crystal; space group; system; theory; result
Cu3In4; I4/mmm, no. 139; -1.5% biaxial strain in the (100) plane; GGA-PBEsol; atomic volume 18.6 Å3/atom
WRu2Al; Fm-3m, no. 225; -; r2SCAN+rVV10; atomic volume 14.1 Å3/atom
NaLi5P2; P3m1; +2% biaxial strain in the (0001) plane, other dimensions held; HSE06@PBE; computed E_g^dir 2.437 eV
W2Mn3Si; P6_3/mmc, no. 194; spins ferromagnetic; GGA-PBEsol; magnetization M 0.64 Bohr magnetons per atom